Ba6Bi3F8Sr [P4/mmm, no. 123], (103) facet; r2SCAN+rVV10; surface energy 0.61 J/m²
CdGeN2 [I-42d, no. 122], temperature: 300; Boltzmann equation in PET-MAD, on a structure that the potential relaxed and DFT didn't; mean lattice thermal conductivity at 300 K by the Boltzmann equation in a learned potential 25.67 W/(m K); lattice thermal conductivity in its best direction at 300 K by the Boltzmann equation in a learned potential 26.82 W/(m K); lattice thermal conductivity in its worst direction at 300 K by the Boltzmann equation in a learned potential 23.36 W/(m K); ratio of the best direction's lattice thermal conductivity to the worst's at 300 K by the Boltzmann equation in a learned potential 1.15; mean lattice thermal conductivity with one isotope of each element at 300 K by the Boltzmann equation in a learned potential 26.92 W/(m K); mean width of the phonons, as a share of their frequency, at 300 K by the Boltzmann equation in a learned potential 0.71 %
AuNi4Tb [F-43m, no. 216]; r2SCAN, from the optical spectrum; plasma energy of the free electrons 3.24 eV
HgP2 [Pna21, no. 33]; r2SCAN+rVV10; volume 22.7 Å³ per atom
AsCs3Te3 [P21/c, no. 14], (11-1) facet; r2SCAN+rVV10; surface energy 0.23 J/m²
AlCuHgSe4Zn [I-4, no. 82]; HSE06; calculated least direct gap 1.41 eV; density 5.85 g/cm³; energy above competing phases 4 meV/atom
Ag4AsPS6 [Cm], (11-1) surface; r²SCAN; surface energy 0.22 J/m²
LaN5Si3 [P212121, no. 19]; r²SCAN; formation energy -1.48 eV per atom
ClErO [R-3m, no. 166]; r2SCAN+rVV10; bulk modulus 46 GPa
AlMo2Nb [Fm-3m, no. 225]; r²SCAN; shear modulus 55 GPa; Young's modulus 152 GPa
F5InOZn2 [P21, no. 4]; r2SCAN+rVV10; electrons' distance to the next band at their edge 2.45 eV; holes' least distance to the next band, among the states near their edge 0.28 eV; hole mass in the lightest direction 1.94 mₑ; distance from the holes' edge to the other spin's 0.00 eV; holes' distance to the next band at their edge 0.46 eV
KO10Ti2TlV2 [Pna21, no. 33], temperature: 300; Boltzmann equation in r2SCAN+U; mean width of the phonons, as a share of their frequency, in r2SCAN+U at 300 K 4.4 %; share of the lattice thermal conductivity that is tunnelling between modes in r2SCAN+U at 300 K 70 %
Sc7ZrO4 [R3m]; r²SCAN; magnetic moment 0.00 μB per atom
Al3F12MgNO [Pmm2, no. 25]; HSE06; calculated least direct gap 5.56 eV
TaTe6V2 [C2/m, no. 12]; r2SCAN+rVV10; formation energy -0.45 eV per atom
COTi2 [R-3m, no. 166]; r²SCAN; volume 10.0 Å³ per atom
Cu2O3 [Fdd2, no. 43], temperature: 900, bands: hse06, carriers: electrons, doping: 19; r2SCAN's bands fitted to HSE06's (with spin-orbit coupling); band gap of the bands used, in HSE06 with spin-orbit coupling 1.52 eV
Al4NiZn [P4/mmm, no. 123], (102) facet, no spin; r²SCAN; work function 4.24 eV
Cu9La2Mn3P7 [P-6, no. 174]; r²SCAN; formation energy -0.59 eV per atom
B4IrW [P-6m2, no. 187]; r²SCAN; formation energy -0.24 eV per atom
As2RbRh2 [I4/mmm, no. 139]; r²SCAN; phonon-limited resistivity at 300 K along the best direction 16.84 μΩ cm; ratio of the highest to the lowest resistivity by direction 9.02; phonon-limited resistivity at 77 K by Ziman's formula in r2SCAN 3.90 μΩ cm; rise of the phonon-limited resistivity with temperature at 300 K in r2SCAN 0.360 % per K; Drude lifetime of the electrons at 300 K in r2SCAN 18.4 fs; plasma energy in r2SCAN 3.33 eV
Ca2TaSi6N11 [P4bm]; r²SCAN; density 4.24 g/cm³; energy above competing phases 117 meV/atom; cohesive energy 5.90 eV/atom
Al3LaO8Pb2 [Pn-3m, no. 224]; r²SCAN; shear modulus 47 GPa; Young's modulus 122 GPa
CaHfO3 [Cmcm]; r²SCAN; magnetic moment 0.00 μB per atom